Simulation summary

Crystal, System, Theory, Average Born effective charge of Hf [e], Average Born effective charge of Zr [e], Average Born effective charge of O [e], Average Born effective charge of N [e]
polar orthorhombic (Pca21) Hf0.5Zr0.5O2 with N on 3.12% of the anion sites and compensating vacancies on 1.56% of the O sites, "(001) film at -2% biaxial strain, one quasi-random Hf16Zr16O61N2 cell", r²SCAN+rVV10, 5.22, 5.29, -2.65, -3.13